| formula | space group | system | theory | remark | result |
|---|---|---|---|---|---|
| monoclinic hafnium oxide | #14 | pair made of a substitutional S impurity at the O site and a substitutional Ti impurity at the Hf site, charge -2, spin 1, on the O site with 3 Hf at a mean 2.08 Å, about C1 symmetry, nucleus: Hf with 6 O at 2.02 to 2.29 Å and 1 S at 2.51 Å, 3.46 Å from the atom with the most spin | DFT-HSE06 | - | site spin magnetisation (Voronoi-cell integration) 0.009 electrons; l = 0 projected spin population in the atom's PAW sphere 0.001 electrons; d-projected spin magnetization within the atom's PAW sphere 0.006 electrons |
| 3C-SiC | F-43m | Ag on Si's site, 3C polytype, charge +1, spin 1, about C3v symmetry, nucleus: Si with 4 C at 1.85 to 1.88 Å, 1.85 Å from the atom with the most spin, mean of 6 alike | DFT-HSE06 | - | site spin magnetisation (Voronoi-cell integration) 0.011 electrons; l = 0 projected spin population in the atom's PAW sphere -0.002 electrons; local p-channel spin population (PAW-sphere projection) -0.004 electrons; d-projected spin magnetization within the atom's PAW sphere 0.010 electrons |
| diamond cubic Si | Fd-3m | Zn on Si's site next to interstitial Cr, charge 0, spin 2, about Cs symmetry, nucleus: Si with 4 Si at 2.33 to 2.36 Å, 4.88 Å from the atom with the most spin | DFT-HSE06 | - | site spin magnetisation (Voronoi-cell integration) 0.021 electrons; l = 0 projected spin population in the atom's PAW sphere 0.004 electrons; local p-channel spin population (PAW-sphere projection) 0.006 electrons; d-projected spin magnetization within the atom's PAW sphere 0.001 electrons |
| HfZrO4 | Pc | F on O's site next to Sr on Hf's site, polar orthorhombic phase, Hf and Zr in alternate (001) planes, charge 0, spin 1/2, on the O site with 2 Hf and 1 Zr at a mean 2.11 Å, about C1 symmetry, nucleus: Hf with 7 O at 2.01 to 2.25 Å, 2.19 Å from the atom with the most spin | PBEsol on HSE06 geometries | this charge is never the stable one; the defect's images may have set the spin's place | site spin magnetisation (Voronoi-cell integration) -0.011 electrons |
| zinc-blende gallium phosphide | - | pair made of a substitutional O impurity at the P site and a Ga vacancy defect, charge -1, spin 1/2, about C1 symmetry, nucleus: P with 4 Ga at 2.36 to 2.41 Å, 3.97 Å from the atom with the most spin | PBEsol on HSE06 geometries | - | site spin magnetisation (Voronoi-cell integration) 0.040 electrons |